Simulation summary

r2SCAN+rVV10 run on Si(111), with one H on each top Si atom, after replacing 0.9 H per nm² by I, removal of one surface atom as SiI(g), 1.15 nm² cell (remark: not checked against measurements; an upper bound) finished: minimum removal energy over the sites sampled, any ligands coming from the surface = 6.47 eV
rev-vdW-DF2 run on free-standing monolayer 2H-MoSe2 with a vacancy on the Mo site and an adjacent adsorbed H atom (remark: not checked against measurements) finished: complex binding energy for neutral pair from neutral constituents (positive if bound) = 2.04 eV